Simulation summary

| Compound | Symmetry | Case | Theory | Remark | Result |
|---|---|---|---|---|---|
| trigonal CoAu2CuSn4 | P3m1, No. 156 | (11-20)-oriented surface, thickness t = 4.1 Å | hybrid DFT (HSE06) | - | density of states within about 0.2 eV of the Fermi level 0.360 states/eV per atom |
| Au3CuIn2Sn6 | P-3m1 | (10-10) surface, 3.8 Å film | hybrid DFT (HSE06) | - | density of states within about 0.2 eV of the Fermi level 0.420 states/eV per atom |
| monoclinic Mg3Rh2Zn4 | C2/m, No. 12 | (100)-oriented surface, thickness t = 8.3 Å | optB88-vdW | - | density of states within about 0.2 eV of the Fermi level 0.340 states/eV per atom |
| hexagonal Ca2Pd6As3 | P-62m, No. 189 | (10-10)-oriented surface, thickness t = 6.3 Å | HSEsol | - | density of states within about 0.2 eV of the Fermi level 0.504 states/eV per atom |
| rhombohedral BaNiSn2 | R-3m, No. 166 | (11-20)-oriented surface, thickness t = 8.7 Å | DFT (r2SCAN) | doubtful | density of states within about 0.2 eV of the Fermi level 0.610 states/eV per atom |
| monoclinic Ni3Cu4 | C2/m, No. 12 | (001)-oriented surface, thickness t = 10.4 Å | DFT (r2SCAN) | - | density of states within about 0.2 eV of the Fermi level 0.744 states/eV per atom; spin polarisation near the Fermi level -52.46 %; largest spin moment on one atom 0.685 μB |
| CaZnGe | P-6m2 | - | DFT (r2SCAN) | - | density of states within about 0.2 eV of the Fermi level 0.229 states/eV per atom |
| trigonal Ti2V4W3 | P-3m1, No. 164 | (10-11)-oriented surface, thickness t = 10.2 Å | r2SCAN+D3(BJ) | doubtful | density of states within about 0.2 eV of the Fermi level 1.000 states/eV per atom; spin polarisation near the Fermi level 1.62 %; largest spin moment on one atom 2.224 μB |
| orthorhombic TaCo | Cmcm, No. 63 | (010)-oriented surface, thickness t = 12.4 Å | DFT (PBEsol) | - | density of states within about 0.2 eV of the Fermi level 1.187 states/eV per atom |
| tetragonal Ti4MoC4 | I4/m, No. 87 | (100)-oriented surface, thickness t = 10.1 Å | r2SCAN+SOC | - | density of states within about 0.2 eV of the Fermi level 0.438 states/eV per atom |
| SrCoSi | P4/nmm | - | DFT (PBEsol) | - | density of states within about 0.2 eV of the Fermi level 0.578 states/eV per atom; shear modulus (Hill average) 31.29 GPa; Young's modulus (Hill average) 74.88 GPa; elastic constant C11 127.9 GPa; elastic constant C12 29.54 GPa; elastic constant C13 20.64 GPa |
| cubic ScZrRh2 | Fm-3m, No. 225 | (110)-oriented surface, thickness t = 4.6 Å | HSEsol | - | density of states within about 0.2 eV of the Fermi level 0.557 states/eV per atom |
| Mn5Fe | - | (010) slab, ≈11 Å thick, Mn → V substitution at the outermost Mn sites | DFT (PBEsol) | - | density of states within about 0.2 eV of the Fermi level 1.379 states/eV per atom; spin polarisation near the Fermi level -0.47 % |
| rhombohedral Pd3NiSb8 | R-3, No. 148 | (0001)-oriented surface, thickness t = 3.7 Å | DFT (r2SCAN) | doubtful | density of states within about 0.2 eV of the Fermi level 0.320 states/eV per atom |
| rhombohedral LaRhCuZn | R3m, No. 160 | (11-20)-oriented surface, thickness t = 6.4 Å | r2SCAN+SOC | - | density of states within about 0.2 eV of the Fermi level 0.480 states/eV per atom |
| tetragonal Hf4MoGe3 | I4/mcm, No. 140 | (100)-oriented surface, thickness t = 10.4 Å | DFT (PBEsol) | - | density of states within about 0.2 eV of the Fermi level 0.950 states/eV per atom |
| Ti4RhAg | - | (110) slab, ≈8 Å thick, Rh → Au substitution at the outermost Rh sites | DFT (r2SCAN) | - | density of states within about 0.2 eV of the Fermi level 0.699 states/eV per atom; spin polarisation near the Fermi level 12.49 %; largest spin moment on one atom 1.134 μB |
| CoPtCuAl5 | - | (110) slab, ≈8 Å thick, Al → In substitution at the outermost Al sites | DFT (PBEsol) | - | density of states within about 0.2 eV of the Fermi level 0.449 states/eV per atom |
| tetragonal Ti2NbRh3 | P4/mmm, No. 123 | (110)-oriented surface, thickness t = 8.2 Å | rMS-RPBEl | - | density of states within about 0.2 eV of the Fermi level 0.826 states/eV per atom |
| orthorhombic Mg3Gd2Ni2 | Cmmm, No. 65 | (110)-oriented surface, thickness t = 7.6 Å | HISS | - | density of states within about 0.2 eV of the Fermi level 0.467 states/eV per atom; spin polarisation near the Fermi level 23.41 %; largest spin moment on one atom 7.211 μB |
| rhombohedral Hf2GaN | R3m, No. 160 | (11-20)-oriented surface, thickness t = 7.9 Å | r2SCAN+D3(BJ)-ATM | - | density of states within about 0.2 eV of the Fermi level 0.560 states/eV per atom |
| Fe4Pt2Pd3 | C2/m | (100) surface, 16.0 Å film | DFT (PBEsol) | - | density of states within about 0.2 eV of the Fermi level 0.908 states/eV per atom; largest spin moment on one atom 3.166 μB |
| monoclinic Ti3Ta2C4 | C2/m, No. 12 | (001)-oriented surface, thickness t = 19.6 Å | vdW-DF-C09 | - | density of states within about 0.2 eV of the Fermi level 0.462 states/eV per atom |
| tetragonal Hf2ZrNi | P4/mmm, No. 123 | - | WC | - | density of states within about 0.2 eV of the Fermi level 0.869 states/eV per atom; mean Fermi velocity 3.129 10⁵ m/s |